[r2SCAN meta-GGA] rhombohedral NaRuF6 in R-3, #148, +1% biaxial strain in the (0001) plane: largest spin moment on one atom = 1.842 μB, energy relative to the unstrained cell = 0.089 meV/atom, mean in-plane stress, positive in tension = 0.150 GPa
[HSE06 hybrid DFT] cubic Cs2NaLuI6 in Fm-3m, #225: calculated smallest direct gap = 4.511 eV